## pristine Pd(111), adsorbed product of the step AlMe3 → AlMe2* + Me*, coverage 0.95 per nm²
r²SCAN on r²SCAN+rVV10 geometries results
remark: the product may have lower forms
surface work function in the presence of the adsorbate: 4.66 eV

## diamond cubic Si [Fd-3m], Pt on Si's site next to Te on Si's site, charge +1, spin 1/2, about Cs symmetry, nucleus: Si with 3 Si at 2.32 to 2.36 Å and 1 Pt at 2.33 Å, 2.33 Å from the atom with the most spin
PBEsol on HSE06 geometries results
N↑ − N↓ in the atom's Voronoi cell: 0.138 electrons

## ZrI4-then-Si2H6 thermal ALD process for ZrSi2 on Si-terminated ZrSi2(021) (axes c < a < b), doses: 10 Pa for 2 s then 100 Pa for 10 s, with 5 s purges
a mean-field microkinetic model on rev-vdW-DF2 (worse than guessing on published processes) results
remark: this model missed its lab check; some by-products' volatility is assumed; self-limited growth
net areal density of Si atoms added per cycle at 300 °C: 0.43 atoms/nm²
net areal density of Zr atoms added per cycle at 300 °C: 0.21 atoms/nm²
net areal density of Si atoms added per cycle at 400 °C: 3.2 atoms/nm²
net areal density of Zr atoms added per cycle at 400 °C: 1.6 atoms/nm²

## 4H-SiC [P63mc], complex formed by a Mg-on-Si substitution and an As-on-Si substitution, 4H polytype, charge -1, C1 symmetry, local vibrational mode: the 2nd highest of 5, mostly of atoms other than the defect's Mg, in a phonon gap
r2SCAN meta-GGA results
remark: its lab check passed, but had no case like this; the structure may be metastable in r2SCAN
²⁴Mg → ²⁶Mg isotope shift of the harmonic frequency (defect Mg atom substituted): -1.5 1/cm
harmonic wavenumber shift on replacing ¹²C with ¹³C at a neighboring site 2.06 Å from the defect Mg atom: -17.8 1/cm